DFT results

formula; space group; case; functional; remark; ΔE_f relative to the most stable C site (Si-rich limit set by E_f = 0 for a native defect) [eV]
WSi2; I4/mmm; interstitial C; DFT (PBEsol); not checked against measurements; 1.67